Simulation summary

formula, case, method, remark, "Eth (thermochemical, 0 K) [eV]"
gas-phase dissociative electron attachment e⁻ + Mg(EtCp)(OH) → Mg(OH)⁻ + EtCp, -, B2GP-PLYP-D3(BJ)//ωB97X-D3(BJ), not checked against measurements, 2.40
gas-phase dissociative electron attachment e⁻ + FeCp(NH2) → FeCp + NH2⁻, -, CCSD(T)//ωB97X-D3(BJ), not checked against measurements; a ground state's spin is unsure, 2.96
gas-phase dissociative electron attachment e⁻ + SbCl2(OtBu) → SbCl2 + OtBu⁻, -, CCSD(T)//ωB97X-D3(BJ), not checked against measurements, 1.37
the gas-phase dissociative electron attachment e⁻ + ZrCl3(NiPr2) → ZrCl2(NiPr2) + Cl⁻, -, B2GP-PLYP-D3(BJ)//ωB97X-D3(BJ), not checked against measurements, 1.67
gas-phase dissociative ionization e⁻ + TiPh(OMe)3 → Ti(OMe)3⁺ + Ph + 2 e⁻, -, r2SCAN-D4//ωB97X-D3(BJ), not checked against measurements, 9.26
the gas-phase ion-pair formation e⁻ + Sc(NH2)(OiPr)2 → Sc(OiPr)2⁺ + NH2⁻ + e⁻, -, r2SCAN-D4//ωB97X-D3(BJ), not checked against measurements, 8.95
electron-impact ion-pair formation from gas-phase HfCl₄(C₂H₄) producing HfCl₄⁻ and C₂H₄⁺, -, CCSD(T)//ωB97X-D3(BJ), not checked against measurements, 9.50
gas-phase dissociative ionization e⁻ + AlMe3(thf) → AlMe2(thf) + CH3⁺ + 2 e⁻, thf: tetrahydrofuran, CCSD(T)//ωB97X-D3(BJ), not checked against measurements, 13.48
gas-phase dissociative ionization e⁻ + YCl3(PMe3) → YCl3⁺ + PMe3 + 2 e⁻, -, PBE0-D3(BJ)//ωB97X-D3(BJ), not checked against measurements, 11.95
gas-phase ion-pair formation e⁻ + Ta(CH2SiMe3)Cl4 → Ta(CH2SiMe3)Cl3⁺ + Cl⁻ + e⁻, -, PBE0-D3(BJ)//ωB97X-D3(BJ), not checked against measurements, 6.75
gas-phase dissociative electron attachment e⁻ + BBr3(NHMe2) → BBr2(NHMe2)⁻ + Br, -, PBE0-D3(BJ)//ωB97X-D3(BJ), not checked against measurements, 3.82
the gas-phase dissociative electron attachment e⁻ + CuF(hfac) → CuF + hfac⁻, hfac: hexafluoroacetylacetonato, r2SCAN-D4//ωB97X-D3(BJ), not checked against measurements, -0.32
the gas-phase ion-pair formation e⁻ + TiCl3(NMe2) → TiCl3⁻ + NMe2⁺ (rearranged) + e⁻, -, r2SCAN-D4//ωB97X-D3(BJ), not checked against measurements, 7.34
gas-phase dissociative ionization e⁻ + Hf(OMe)4(PMe3) → Hf(OMe)4 + PMe3⁺ + 2 e⁻, -, PBE0-D3(BJ)//ωB97X-D3(BJ), not checked against measurements, 8.10
the gas-phase dissociative ionization e⁻ + MnCp(CO)2(NCMe) → MnCp(CO)2⁺ + MeCN + 2 e⁻, NCMe: acetonitrile, PBE0-D3(BJ)//ωB97X-D3(BJ), not checked against measurements; a ground state's spin is unsure, 7.81
dipolar dissociation (DD) of an isolated PCl₂(NiPr₂) molecule by electron impact to give PCl₂⁻ and isomerized NiPr₂⁺, -, r2SCAN-D4//ωB97X-D3(BJ), not checked against measurements, 6.09
gas-phase ion-pair formation e⁻ + Ti(NHtBu)(OMe)3 → Ti(OMe)3⁻ + NHtBu⁺ (rearranged) + e⁻, -, ωB97M-V//ωB97X-D3(BJ), not checked against measurements, 8.00
gas-phase dissociative ionization e⁻ + SeMe(SMe) → SeMe + SMe⁺ (rearranged) + 2 e⁻, -, ωB97M-V//ωB97X-D3(BJ), not checked against measurements, 10.19
gas-phase dissociative ionization e⁻ + ZnMe(SMe) → ZnMe + SMe⁺ (rearranged) + 2 e⁻, -, B2GP-PLYP-D3(BJ)//ωB97X-D3(BJ), not checked against measurements, 11.26
gas-phase ion-pair formation e⁻ + LaH(tBu)2 → La(tBu)2⁺ + H⁻ + e⁻, -, PBE0-D3(BJ)//ωB97X-D3(BJ), not checked against measurements, 6.72
gas-phase dissociative electron attachment e⁻ + Sb(SiMe3)Cl2 → SbCl2⁻ + SiMe3, -, PBE0-D3(BJ)//ωB97X-D3(BJ), not checked against measurements; a ground state's spin is unsure, 0.74
the gas-phase dissociative electron attachment e⁻ + MnCp(CO)(PF3) → Mn(CO)(PF3)⁻ + Cp, -, PBE0-D3(BJ)//ωB97X-D3(BJ), not checked against measurements; the double hybrid and the other functionals disagree; a ground state's spin is unsure, 2.37
gas-phase dissociative ionization e⁻ + LaH(NEtMe)2 → LaH(NEtMe) + NEtMe⁺ (rearranged) + 2 e⁻, -, PBE0-D3(BJ)//ωB97X-D3(BJ), not checked against measurements, 8.68
gas-phase dissociative ionization e⁻ + FeCpMe(CO)2 → FeMe(CO)2⁺ + Cp + 2 e⁻, -, PBE0-D3(BJ)//ωB97X-D3(BJ), not checked against measurements; a ground state's spin is unsure, 10.55
the gas-phase dissociative ionization e⁻ + Ta(SiH3)Cl4 → Ta(SiH3)Cl3 + Cl⁺ + 2 e⁻, -, CCSD(T)//ωB97X-D3(BJ), not checked against measurements, 16.76
the gas-phase dissociative electron attachment e⁻ + SbMe2Ph → SbMe2 + Ph⁻, -, CCSD(T)//ωB97X-D3(BJ), not checked against measurements, 1.89
the gas-phase dissociative ionization e⁻ + NbF5(OMe2) → NbF4(OMe2)⁺ + F + 2 e⁻, -, PBE0-D3(BJ)//ωB97X-D3(BJ), not checked against measurements, 12.22
dipolar dissociation (DD) of an isolated AsCl₂(NiPr₂) molecule by electron impact to give AsCl₂⁻ and isomerized NiPr₂⁺, -, B2GP-PLYP-D3(BJ)//ωB97X-D3(BJ), not checked against measurements; a ground state's spin is unsure, 5.49
the gas-phase dissociative electron attachment e⁻ + LaCl2(OtBu) → LaCl2⁻ + OtBu, -, ωB97M-V//ωB97X-D3(BJ), not checked against measurements, 3.88
dissociative electron attachment channel of gaseous Mo(allyl)(CO)₂ that releases the allyl anion and leaves neutral Mo(CO)₂, -, CCSD(T)//ωB97X-D3(BJ), not checked against measurements; some of this molecule's thresholds have a large triples correction; a ground state's spin is unsure, 2.61
electron-induced heterolytic cleavage HfF₄(AsH₃) → HfF₃(AsH₃)⁺ + F⁻ in the gas phase, -, CCSD(T)//ωB97X-D3(BJ), not checked against measurements, 9.76
gas-phase dissociative electron attachment e⁻ + MnCp(CO)(PF3) → MnCp(PF3)⁻ + CO, -, B2GP-PLYP-D3(BJ)//ωB97X-D3(BJ), not checked against measurements; a ground state's spin is unsure; spin-contaminated, 0.96